Calculations on ordered CaSn0.5Si0.5O3 (No. 12) with LDA (remark: doubtful: it includes the strain energy of another functional's geometry) yield an energy of mixing from CaSnO3 and CaSiO3 in the Cmcm structure of 46.53 meV/atom.